| Compound | Symmetry | Case | Functional | Computed gap between filled and empty levels [eV] |
|---|---|---|---|---|
| Pb$_{3}$SnTe$_{4}$ | Pm-3m | neutral lead vacancy (V$_\text{Pb}$), 32-atom supercell | DFT-PBEsol | 0.000 |
| SnSi3 | R3 | neutral Sn vacancy (site 3 of 3), 24-atom cell | DFT (LDA) | 0.000 |